Crystal; Space group; Case; Functional; Remark; Result
quartz (SiO₂); P3₂21, no. 154; Cr at the Si position, charge 0, spin 1, about C2 symmetry, nucleus: Cr with 4 O at 1.74 Å, part of the defect and with the most spin; r2SCAN on HSE06 geometries; "transition-metal guests' couplings missed their lab check; the orbital term is left out, and may be large; in a test radical the isotropic part was over 25% off the all-electron value"; axial ⁵³Cr hyperfine coupling b (A∥ = a + 2b) -0.42 MHz
amorphous InGaZnO4 of low density (5.53 g/cm³); -; "Zn atom (neighbours O at 1.86, 1.90, 2.17 and 2.21 Å; nearest metal Zn at 2.75 Å; 2.64 Å from the defect) at an O vacancy holding one H (charge 0; as H on metal; the missing O was bonded to 1 In, 2 Ga and 1 Zn; nearest metals Ga at 1.8 Å, In at 2.5 Å, Ga at 2.6 Å, Zn at 2.6 Å and Zn at 3.3 Å)"; r2SCAN; "not checked against measurements; a learned potential made the glass; it may ionize in a larger cell; the isotropic part lacks core polarization; this form is never the stable one in HSE06"; "isotropic ⁶⁷Zn hyperfine coupling 7.6 MHz; principal ⁶⁷Zn hyperfine value (smallest in size) -1.6 MHz; principal ⁶⁷Zn hyperfine value (middle in size) 7.2 MHz; principal ⁶⁷Zn hyperfine value (largest in size) 17.1 MHz"